With r²SCAN+rVV10, we obtain for Gd2H4S [R-3m] a theoretical density of 6.81 g/cc, an energy above the convex hull of competing phases of -24 meV per atom and an energy of cohesion of 4.19 eV/atom.
Calculations on HoMn2 [P63/mmc] with r2SCAN meta-GGA yield a volume-normalized absorption cross-section of a small spherical particle in water, averaged over λ = 400–700 nm of 18.9 μm² per μm³.
With r2SCAN meta-GGA, we obtain for STlZr3 [Cmcm] a formation energy of -0.86 eV/atom.
Calculations on AlN3Ti4 [P63/mmc] with r2SCAN meta-GGA yield a λ⟨ω²⟩ of 240 meV² and a r2SCAN logarithmically averaged phonon energy ħω_log, with the spin-orbit coupling correction if any of 36.3 meV.
Calculations on Ga2Ti2O7 [P21/c] with r2SCAN meta-GGA yield a net magnetization of 0.00 Bohr magnetons per atom.
Calculations on O4PdPr2 [Cmce] with r2SCAN meta-GGA yield a formation energy of -2.76 eV/atom.
Calculations on BaSi4O9 [P-6c2] with r²SCAN+rVV10 yield a formation energy of -3.15 eV/atom.
Calculations on KLiO4S [Pna21] with r2SCAN meta-GGA yield a formation energy of -2.05 eV/atom.